Simulation summary

When gaseous GeHMe2 (name: hydridodimethylgermanium) is calculated with binary-encounter-Bethe (BEB) theory on G0W0 levels//ωB97X-D3(BJ) (remark: not checked against measurements), the k_ion (Maxwellian electrons, kBT = 2 eV) is 5.2e-16 m³/s, the k_ion (Maxwellian electrons, kBT = 3 eV) is 3.3e-15 m³/s, the k_ion (Maxwellian electrons, kBT = 5 eV) is 1.8e-14 m³/s and the k_ion (Maxwellian electrons, kBT = 10 eV) is 8.6e-14 m³/s. We ran HSE06 on r2SCAN geometries on an In atom (bonded to 4 O and 1 H; to 6 O without the defect; 1.88 Å from the defect) at an O vacancy holding two H (charge 0; as two H on metals; the missing O was bonded to 3 In and 1 Ga; nearest metals In at 2.1 Å, Ga at 2.2 Å, In at 2.4 Å, In at 2.4 Å and Ga at 3.7 Å) in non-crystalline In–Ga–Zn oxide with [In]:[Ga]:[Zn] = 3:2:1 (remark: such values missed their lab check, which had only other elements; a learned potential made the glass) and found that its C_Q(¹¹⁵In) is 357 MHz. We ran HSE06 on r2SCAN geometries on a Ga atom (bonded to 5 O; 3.85 Å from the defect) at an O vacancy with one H 2.4 Å away (charge -1; as H on metal; the missing O was bonded to 3 Ga; the metals nearest to the vacant site are Ga at 1.5 Å, Ga at 1.7 Å, Ga at 2.1 Å, Ga at 3.1 Å and Zn at 3.4 Å) in amorphous GaZnO_x (Ga/Zn = 5/1) (remark: such values missed their lab check; a learned potential made the glass; metals trap two of the electrons; the sign means little, as η is near 1) and found that its ⁷¹Ga C_Q is -8.2 MHz. We ran DFT-HSE06 on substitutional Si on the Hf site paired with substitutional C on the O site in monoclinic HfO2 (P21/c) (charge -1, spin 1/2, on the O site with 4 Hf at a mean 2.20 Å, about C1 symmetry, nucleus: Hf with 6 O at 2.05 to 2.30 Å and 1 C at 2.51 Å, 2.51 Å from the atom with the most spin) (remark: this charge is never the stable one; the isotropic part lacks core polarization) and found that its principal component of A(¹⁷⁷Hf) with the smallest absolute value is 18.9 MHz, its ¹⁷⁷Hf HFC principal value Aii (second largest in magnitude) is 19.1 MHz and its ¹⁷⁷Hf HFC principal value Aii (greatest in magnitude) is 27.3 MHz. When Pd on Sn's site in Zn2SnO4 (P4122) is calculated with DFT-r2SCAN, the distance between Pd and its nearest neighbor O in the +1 charge state is 1.99 angstrom, the displacement of Pd from the lattice site in charge state +1 is 0.06 angstrom, the distance between Pd and its nearest neighbor O in the 0 charge state is 2.01 angstrom, the displacement of Pd from the lattice site in charge state 0 is 0.06 angstrom, the distance between Pd and its nearest neighbor O in the -1 charge state is 2.03 angstrom and the displacement of Pd from the lattice site in charge state -1 is 0.03 angstrom. When gaseous InHCl2 (name: dichlorohydridoindium) is calculated with binary-encounter-Bethe (BEB) theory on G0W0 levels//ωB97X-D3(BJ) (remark: not checked against measurements), the k_ion (Maxwellian electrons, kBT = 2 eV) is 2.2e-16 m³/s, the k_ion (Maxwellian electrons, kBT = 3 eV) is 2.2e-15 m³/s, the k_ion (Maxwellian electrons, kBT = 5 eV) is 1.5e-14 m³/s and the k_ion (Maxwellian electrons, kBT = 10 eV) is 8e-14 m³/s. We ran LAK on r2SCAN geometries on a Zn atom (bonded to 4 O at 1.97 to 2.01 Å) in non-crystalline In–Ga–Zn oxide with [In]:[Ga]:[Zn] = 5:1:6 (pristine structure from quench run 6) (remark: such values missed their lab check; a learned potential made the glass) and found that its zinc-67 quadrupolar coupling C_Q is 14.9 MHz. We ran DFT-r2SCAN on substitutional Ge on the Ga site paired with substitutional Be on the Ga site in wurtzite GaN (P63mc) (charge state 0) and found that its average partial charge from Bader analysis of 2 gallium atoms 3.5 Å away from the defect center is 1.61 e, its Ga Bader charge (one atom, 3.9 Å from the defect center) is 1.61 e, its average partial charge from Bader analysis of 2 gallium atoms 4.5 Å away from the defect center is 1.60 e, its N Bader charge (one atom, 4.6 Å from the defect center) is -1.61 e and its Ga Bader charge (one atom, 4.6 Å from the defect center) is 1.61 e. When a near-interface V_Si at the polar faces of 4H-SiC under nitrided SiO2 (5.8 Å into the 4H-SiC from interface 1, the Si face, (0001), of 4H-SiC against nitrided SiO2, at a site bonded to 4 C, Fermi level at the VBM of 4H-SiC, against Si) is calculated with DFT-r2SCAN (remark: one site in one model; the defect moves or rebonds away from this site; not checked against measurements), the E_f (q = +2) is 4.15 eV and the E_f (q = 0) is 6.69 eV. We ran TASK on r2SCAN geometries on heavily Zn-doped GaAlAs2 (P-4m2) with 3.12% substitution on the Al sublattice (3.4×10²⁰ cm⁻³) (ordered alloy, periodically repeated neutral dopants, lattice constants fixed at the undoped r2SCAN values, no SOC) (remark: the same calculation in HSE06 missed its lab check) and found that its hole optical mass is 0.485 mₑ and its bare free-carrier plasmon energy is 0.986 eV. We ran r2SCAN on r2SCAN+rVV10 geometries on an O atom (bonded to C and Si) of intact adsorbed (3-aminopropyl)triethoxysilane on Ru(0001), with a quarter layer of O in hcp hollows (2×2) (coverage 0.57 per nm²) (remark: the hole is probably overscreened in this small cell) and found that its final-state partial charge on O from Bader analysis, including the charge of the core hole is -0.79 e and its number of electrons gained by the adsorbate on core-hole formation from Bader analysis, which overestimates the charge transfer is 0.30. We ran r2SCAN ΔSCF on HSE06 geometries on a Hf atom (bonded to 6 O at 1.98 to 2.28 Å; 3.4 Å from the defect's centre; 3.6 Å into the amorphous HfO2 from the SiO2/HfO2 interface nearest the channel's lower face) at an O vacancy (charge +2; 4.8 Å into the amorphous HfO2 from the SiO2/HfO2 interface nearest the channel's upper face) in a stack of film of HfO2 on SiO2-covered Si(110) (remark: atoms' shifts narrowly missed their lab check; one small model of the interface; includes a wider rearrangement of the stack; without the defect, a final state kept from drawing electrons into an empty level; a final state kept from drawing electrons into an empty level; the frozen core made Hf's shifts 21% too large in test molecules) and found that its Hf 4f core-level shift relative to the same atom in the defect-free structure is 0.73 eV. We ran r2SCAN with semicore states on an O atom (bonded to 4 In at 2.15 to 2.35 Å) in amorphous InZnO_x (In/Zn = 5/1) (pristine structure from quench run 6) (remark: such values missed their lab check; a learned potential made the glass) and found that its ¹⁷O quadrupolar coupling constant C_Q is -1.83 MHz. We ran DFT-r2SCAN on antipolar orthorhombic (Pbca) ZrO2 doped with 6.25 cat.% Ca, charge-compensated by oxygen vacancies on 3.12% of the O sites (polar-phase (001) in-plane lattice, ε∥ = -2%, this phase in its lowest-energy epitaxial orientation, single quasirandom Zr30Ca2O62 supercell) (remark: not checked against measurements) and found that its shortest lattice parameter of the pseudocubic cell is 4.999 angstrom, its intermediate pseudocubic lattice parameter is 5.134 angstrom and its longest pseudocubic lattice constant is 5.306 angstrom. We ran r2SCAN+rVV10 on SiH2Cl2 on pristine β-Mo2N-type tetragonal W2N(001) (adsorbed without dissociation, 0.68/nm²) (remark: the surface is metastable, as it has a lower form; at best metastable, as a reacted form is lower in r2SCAN+rVV10) and found that its shortest Cl-W bond length between adsorbate and surface is 2.65 angstrom, its largest Δd(Si-Cl) on adsorption is 0.035 angstrom and its largest Δd(Si-H) on adsorption is 0.004 angstrom. When Ca solute in hexagonal MoP (P-6m2) (chemical potentials bounded by the elemental phases or spontaneous vacancy formation, competing compounds not considered) is calculated with optB86b-vdW on r2SCAN geometries (remark: the same calculation in r2SCAN missed its lab check; this route is in doubt), the equilibrium activation energy Q for diffusion via Mo vacancies in the Mo-rich limit, measured from its lowest-energy site is 5.92 eV and the P-rich equilibrium activation enthalpy of diffusion via V_Mo, with its most stable site as the zero of energy is 4.55 eV. When a Ga atom (neighbours O at 1.86, 1.94, 1.95 and 2.01 Å; H at 1.71 Å; nearest metal Zn at 2.87 Å; 1.71 Å from the defect) at an O vacancy holding one H (charge -1; as H on metal; the missing O was bonded to 2 In and 1 Ga; nearest metals Ga at 1.6 Å, In at 1.6 Å, In at 2.8 Å, Ga at 3.2 Å and Zn at 3.5 Å) in amorphous In-Ga-Zn oxide (In:Ga:Zn = 2:1:2) is calculated with DFT-r2SCAN (remark: not checked against measurements; a learned potential made the glass; it may ionize in a larger cell; metals trap two of the electrons, and in HSE06 such forms are almost never as stable as charge +1; without the cell's charged background, about 0.2 eV higher per unit of positive charge; with the core hole its sign may differ), the initial-state Ga 1s core-level shift (CLS) from the mean Ga binding energy in the defect-free film is -0.03 eV and the Ga 1s binding energy shift without final-state effects, relative to the same atom in the absence of the defect is -0.11 eV. We ran r2SCAN+rVV10 on the reaction O-H* + Ti(NMe2)4 → O-Ti(NMe2)3* + HNMe2 (first ligand exchange) on hydroxylated m-ZrO2(001) (7.5 bridging OH nm⁻²) (1.07 nm² supercell) and found that its net change over the step in the simulation cell's out-of-plane dipole (positive outwards, initial surface to final surface, any gas-phase product removed) is 0.54 e Å. When Re atom migration along the coincidence-matched Rh(111)/TiN(111) heterointerface with Ti-terminated TiN (16:13 heterointerface supercell, azimuthal angle 13.9°, misfit strain of -0.4% and -0.4% accommodated in TiN) is calculated with DFT-r2SCAN (remark: this method missed its lab check; an idealized interface; metastable, as the host can rebuild around the defect; not relaxed in its magnetic state), the Em of the Re–vacancy complex on Rh sites, ∥ [-101] is 2.68 eV and the Em of the Re–vacancy complex on Rh sites, ∥ [1-21] is 2.68 eV. When the reaction Ir(CH2CHCH2)3(g) → Ir(s) + 3 CH2CCH2(g) + 3/2 H2(g) is calculated with optB88-vdW//rev-vdW-DF2 (remark: this method missed its lab check, putting depositions too far uphill), the reaction energy without zero-point or thermal corrections is 3.25 eV, the Gibbs free energy of reaction at 200 °C and 1 bar partial pressure of each gas is 0.03 eV, the Gibbs free energy of reaction at 300 °C and 1 bar partial pressure of each gas is -0.53 eV and the Gibbs free energy of reaction at 400 °C and 1 bar partial pressure of each gas is -1.08 eV. When an O atom (bonded to 1 Ga and 2 Zn at 1.84 to 1.96 Å) (the lower in coupling of 2 such) in amorphous GaZnO_x (Ga/Zn = 1/5) (pristine structure from quench run 4) is calculated with r2SCAN with semicore states (remark: such values missed their lab check; a learned potential made the glass), the ¹⁷O quadrupolar coupling constant C_Q is 2.66 MHz. When the gas-phase oxidative addition TaHCp2 + Cl2 → TaHCp2Cl2 is calculated with ωB97X-D3(BJ), the q(Ta) (Hirshfeld, product) is 0.43 e. When the reaction La(NMe2)2* + Cl* + HNMe2(g) → La(NMe2)3* + HCl(g) at a top La atom (originally bonded to 8 Cl) on (10-10) LaCl3 (1.96 nm² surface cell) is calculated with RPBE//r2SCAN+rVV10 (remark: not checked against measurements; a state may be metastable), the reaction energy of the ligand uptake step is 1.93 eV. We ran rev-vdW-DF2 on the band of the symmetric Si-C stretch of CH3 bonded to Si (mixed with the symmetric Si-O stretch of O bonded to two Si; one mode per cell) at the reacting site before the step O-SiMe3* + InMe3 → O-InMe2* + SiMe4 (earlier: SiMe3(NMe2) binds at O-H and loses NMe2 as HNMe2) on α-cristobalite SiO2(101) with 4.9 single silanols per nm² (1.6 nm² cell) (remark: such values missed their lab check in r2SCAN+rVV10; less sure, as it couples to atoms that were held) and found that its ω_harm is 579 cm⁻¹.